At the MACE-MPA-0 (machine-learned potential) level, 6H-SiC (started as P63mc) shows an E_f of -0.28 eV per atom. Experimentally, it has a formation enthalpy of -65.2 kJ/mol (6H, 298 K).
According to r²SCAN+rVV10, W5MoNi2 [No. 115] has an E_f of 0.15 eV per atom.
According to MACE-MPA-0 (machine-learned potential), YVNi2Sn2 [R3m] has a single-crystal elastic constant C44 of 34.85 GPa, a Poisson's ratio (Hill) of 0.326, a longitudinal sound speed in the polycrystalline material of 4.462 km s⁻¹, a speed of sound (shear waves, polycrystal) of 2.267 km s⁻¹ and a Debye temperature from elastic constants of 281.1 K.
At the HSE06 hybrid DFT level, Pb2CdSn2S5 [No. 166] shows a calculated E_gap of 0.65 eV.
At the r2SCAN meta-GGA level, GdPdSn [No. 189] shows a frequency of the lowest Γ-point optical mode (negative values denote imaginary frequencies) of 85.06 cm^-1.
At the r²SCAN+rVV10 level, HfSn2S5Se [No. 8] (at 1.5 GPa) shows an average electron effective mass of 0.87 mₑ.
At the EAM (force field) level, Mo4WAl [No. 12] (-2% biaxial strain in the (001) plane) shows an E(ε) − E(0) of 15.36 meV per atom and an average in-plane stress (tensile positive) of -7.763 GPa.
At the HSE06+D3(BJ) level, TiTe3 [No. 11] (+3% uniaxial strain along [100]) shows a calculated E_gap of 0.00 eV.